α-Al2O3, C_Al–V_Al, charge +3, spin 5/2, about C1 symmetry, nucleus: Al with 6 O at 1.91 to 1.93 Å, part of the defect, 3.69 Å from the atom with the most spin
functional: PBEsol on HSE06 geometries
remark: the isotropic part lacks core polarization
isotropic component of the aluminum-27 hyperfine interaction: -0.58 MHz
b(²⁷Al) = (A∥ − A_iso)/2: 0.15 MHz

wurtzite AlN (P63mc), P on N's site, charge +3, spin 1/2, about C1 symmetry, nucleus: Al with 4 N at 1.87 to 1.91 Å, 4.98 Å from the atom with the most spin
functional: DD-PBE0 on HSE06 geometries
remark: a lower, rearranged state exists; the isotropic part lacks core polarization
isotropic component of the aluminum-27 hyperfine interaction: 8.63 MHz
b(²⁷Al) = (A∥ − A_iso)/2: 1.99 MHz